formula	space group	functional	remark	result
InCd₂CuSe₄	Cm	r2SCAN	-	shortest Cd–X distance (X in the first shell) 2.595 Å; maximum distance from Cd to its first-shell neighbors 2.691 Å
Zr₂P₂O	C2/m	PBEsol	-	ΘD (elastic) 428.6 K
MoLuO₄I	C2/m	PBEsol	doubtful	hole eff. mass (directional harmonic avg.) 0.733 m_e
PtHf₂H₂	I4/mmm	HSE06	-	density of states N(E) averaged over approximately EF ± 0.2 eV 0.487 states/eV per atom; polycrystalline shear modulus in the Voigt-Reuss-Hill approximation 40.12 GPa; VRH-averaged elastic modulus E 111.5 GPa; second-order elastic constant C11 219.8 GPa; second-order elastic constant C12 119.8 GPa; second-order elastic constant C13 153.2 GPa